Simulation summary

Compound; Symmetry; Method; Result
CsTaI6; R-3m; DFT-HSE06; computed least direct gap 1.61 eV
ordered BaHf0.5Zr0.5O3; Fm-3m; DFT-HSE06; "computed least direct gap 4.93 eV; density 7.26 g/cm³"
EuMnCl4; Cmcm; DFT-PBE; computed least direct gap 0.57 eV
Fr2HfCl6; P-3m1; HSEsol; "computed least direct gap 5.57 eV; density 4.91 g/cm³; energy above competing phases 13 meV/atom"
rucklidgeite (PbBi2Te4); -; r2SCAN+rVV10; computed least direct gap 0.78 eV
Mg2RhH5; P4/nmm; DFT-HSE06; computed least direct gap 2.50 eV
Cs2PtAs2; Cmcm; HSEsol; "computed least direct gap 1.71 eV; density 6.14 g/cm³; energy above competing phases -50 meV/atom"
Sr2InBSe5; Pmc21; DFT-HSE06; computed least direct gap 2.41 eV